Calculated properties

With PBEsol + transition-state theory with r2SCAN vibrations, we obtain for an adsorbed Al atom on the mixed Al/Cu termination of C2/m CuAl(100) (ideally cleaved surface, lowest-energy termination, cell angle β = 125°) (remark: the same calculation in r2SCAN missed its lab check on pure metals' adatoms; a lower path may exist; this ideal face wouldn't be stable in equilibrium) a log10[D$_d$ (cm²/s)] across [0$\bar{1}$0] at T = 300 °C of -10.5, a base-10 logarithm of the surface mass-transport coefficient δD in cm³ s⁻¹ across [0$\bar{1}$0] at 100 °C, stoichiometric material of -27.2, a base-10 logarithm of the surface mass-transport coefficient δD in cm³ s⁻¹ across [0$\bar{1}$0] at 300 °C, stoichiometric material of -20.8 and a base-10 logarithm of the surface mass-transport coefficient δD in cm³ s⁻¹ across [0$\bar{1}$0] at 400 °C, stoichiometric material of -19.0.
Calculations on the Rh vacancy on Rh/Si-terminated B20 RhSi(100) (ideal cut, lowest-energy termination) with PBEsol + transition-state theory with r2SCAN vibrations (remark: the same calculation in r2SCAN missed its lab check on pure metals' adatoms) yield a log10 of the defect diffusion coefficient in cm²/s at 300 °C along the slower of two orthogonal surface directions of -23.9, a log₁₀ of the surface diffusion parameter δD_s (cm³/s) for mass transport on a stoichiometric crystal at 100 °C, along the lower-diffusivity of two orthogonal in-plane axes of -58.1, a log₁₀ of the surface diffusion parameter δD_s (cm³/s) for mass transport on a stoichiometric crystal at 300 °C, along the lower-diffusivity of two orthogonal in-plane axes of -40.8 and a log₁₀ of the surface diffusion parameter δD_s (cm³/s) for mass transport on a stoichiometric crystal at 400 °C, along the lower-diffusivity of two orthogonal in-plane axes of -36.0.